formula  theory  length of the first reactant's silicon–hydrogen bond undergoing reaction [angstrom]  Mayer bond order of the reacting Si-H bond in the first reactant  Hirshfeld stockholder charge of the first reactant's silicon atom [e]  separation between the H and O atoms of the second reactant's reacting bond [angstrom]  Mayer bond order of the second reactant's reacting hydrogen–oxygen bond
gas-phase protolysis SiH(N(CH3)2)(OCH3)2 + CH3OH → Si(N(CH3)2)(OCH3)3 + H2  ωB97X-D3(BJ)  1.49  0.96  0.46  0.96  0.98